Within HSE06 on r2SCAN geometries, an O atom (neighbours Ga at 1.91 Å (which has 4 O), Ga at 1.93 Å (5 O), In at 2.05 Å (5 O); 1.44 Å from the defect) at an O vacancy (charge +2; the missing O was bonded to 1 In and 2 Ga; nearest metals Ga at 1.7 Å, Ga at 2.0 Å, In at 2.5 Å, Ga at 3.0 Å and Ga at 3.0 Å) in amorphous In-Ga oxide (In:Ga = 1:2) (remark: such values missed their lab check; a learned potential made the glass) is found to have a quadrupole coupling C_Q of ¹⁷O of 6.31 MHz and a field-gradient asymmetry η of 0.59.

the transition state of the gas-phase protolysis SiH(CH3)3 + H2 → SiH2(CH3)2 + CH4 (singlet path) was studied in ωB97X-D3(BJ), where its magnitude of the imaginary frequency equals 1528 cm-1, its Si-H distance (additional bond between the two reactants) equals 1.66 Å, its Si-H Mayer bond order (additional bond between the two reactants) equals 0.31 and its total Hirshfeld charge on the first reactant's atoms equals 0.04 e.

Within LC-ωPBE-D3(BJ)/SMD//B3LYP-D4, hydrolysis of the Ge–Si bond in the SiGe cluster model Ge(SiH3)(OH)2-SiH3 by H2O in aqueous solution (no further explicit waters, etchant at 1 mol/L, direct path with no adduct) (remark: this method missed its lab check; the change with temperature is unreliable; ωB97M-V's barriers for Ge and SiGe are far above those from measured etch rates) is found to have a log10 of the Eyring rate per bond in s⁻¹ (80 °C, in pure water) of -16.7 and a log10 of the Eyring rate per bond in s⁻¹ (160 °C, in pure water) of -12.1.

one adsorbed H atom on an Ag(110) substrate was studied in transition-state theory on PBEsol with r2SCAN+rVV10's prefactor (remark: the same calculation in r2SCAN+rVV10 missed its lab check on barriers), where its rate per path of hopping in the easiest direction (25 °C) equals 1e+11 s⁻¹ and its rate per path of hopping in the easiest direction (100 °C) equals 2.7e+11 s⁻¹.